HSE06 run on interstitial oxygen near the Si₄O₅N₂/Si(001) heterointerface, d = 0.1 Å from interface 1 into a-Si₄O₅N₂, bonding: 2 Si (q = 0), 2 Si (q = -2) (remark: one site in one model; one charge is only metastable; its rebonding leaves an atom further out short of a bond; this method missed its lab check) finished: energy of the 0/-1 charge transition level above the valence-band maximum of silicon = 3.94 eV, (0/-1) charge transition level below the CBM of Si = -2.81 eV, defect level (0/-1) above EV of a-Si₄O₅N₂ = 6.43 eV, depth of the (0/-1) defect level below the conduction band edge of amorphous Si₄O₅N₂ = -0.42 eV, energy of the 0/-2 charge transition level above the valence-band maximum of silicon = 2.31 eV, (0/-2) charge transition level below the CBM of Si = -1.19 eV
TASK run on vacancy on an O site with N incorporated, near the interface of SiO₂ on Si(001) (structure model 3), d_int = 0.4 Å (in a-SiO₂, from interface #1) (remark: one site in one model; one charge is only metastable; the defect moves or rebonds away from this site; its rebonding leaves an atom further out short of a bond; the same calculation in HSE06 missed its lab check) finished: energy of the 0/-1 charge transition level above the valence-band maximum of silicon = 1.27 eV
HISS run on O vacancy near the interfaces of Al₂O₃ over SiO₂ on Si(001), 2.2 Å inside a-SiO₂, from interface 3, the second interface of SiO₂ with Al₂O₃, site with 1 Al + 1 Si neighbours (remark: one site in one model; a metastable level in HSE06; the same calculation in HSE06 missed its lab check) finished: energy of the +2/+1 charge transition level above the valence-band maximum of silicon = 0.14 eV
TASK run on interfacial O-vacancy–NH complex at the HfO₂/Si(001) heterojunction, interface 1 (upper Si(001) against HfO₂) + 0.3 Å into a-HfO₂ (remark: one site in one model; a metastable level in HSE06; the passivant doesn't stay bonded at the defect; its rebonding leaves an atom further out short of a bond; the same calculation in HSE06 missed its lab check) finished: energy of the -1/-2 charge transition level above the valence-band maximum of silicon = 0.19 eV
TASK run on vacant Si site near the boundary between Si₃N₄ and a Si(111) substrate, 7.0 Å deep on the Si side of interface 1, 4 Si bonds at the site (remark: one site in one model; the same calculation in HSE06 missed its lab check) finished: energy of the 0/-1 charge transition level above the valence-band maximum of silicon = 0.72 eV
HISS run on H_i near the interfaces of ZrO₂ with a SiO₂ interlayer on Si(001), depth 2.1 Å in the amorphous SiO₂, from interface 2 (the first interface between SiO₂ and ZrO₂), 1 O neighbours in charge state +1, 1 Zr in charge state -1 (remark: one site in one model; the same calculation in HSE06 missed its lab check) finished: energy of the +1/-1 charge transition level above the valence-band maximum of silicon = 0.68 eV
r2SCAN run on an O vacancy near the interface of HfO2/SiO2 on Si(001), 0.1 Å into the amorphous SiO2 from interface 1, the upper (001) face of Si against SiO2 (remark: one site in one model; one charge is only metastable; a lower electronic state wasn't relaxed; the same calculation in HSE06 missed its lab check) finished: energy of the 0/-2 charge transition level above the valence-band maximum of silicon = 1.96 eV
TASK run on a Si dangling bond (backed by three Si) with B in place of the Si near the interface of Al2O3 on Si(001), 0.9 Å into the Si from interface 1, the upper (001) face of Si against Al2O3 (remark: one site in one model; one charge is only metastable; the same calculation in HSE06 missed its lab check) finished: energy of the -1/-2 charge transition level above the valence-band maximum of silicon = 1.37 eV
TASK run on interstitial O near the interface of Si2N2O on Si(001), 0.6 Å into the Si from interface 2, bonded to 2 Si at charge 0, bonded to 2 Si at charge -2 (remark: one site in one model; one charge is only metastable; the defect moves or rebonds away from this site; the same calculation in HSE06 missed its lab check) finished: energy of the 0/-1 charge transition level above the valence-band maximum of silicon = 4.09 eV
TASK run on O_i near the interfaces of Hf₀.₅Zr₀.₅O₂ with a SiO₂ interlayer on Si(001), 1.9 Å into the amorphous Hf0.5Zr0.5O2 from interface 3, the second interface of SiO2 with Hf0.5Zr0.5O2, bonded to 1 Hf + 1 O + 1 Zr at charge 0, bonded to 1 Hf + 1 Zr at charge -2 (remark: one site in one model; one charge is only metastable; includes a wider rearrangement of the stack; the defect moves or rebonds away from this site; not converged with the cell's size; its depth differs with its charge; the same calculation in HSE06 missed its lab check) finished: energy of the 0/-2 charge transition level above the valence-band maximum of silicon = -1.97 eV
HSE06 run on a Si vacancy near the interface of pseudomorphic Si0.5Ge0.5 on Si(001), 7.5 Å into the Si from interface 1, at a site bonded to 4 Si (remark: one site in one model; this method missed its lab check) finished: energy of the -1/-2 charge transition level above the valence-band maximum of silicon = 0.87 eV, (-1/-2) charge transition level below the CBM of Si = 0.26 eV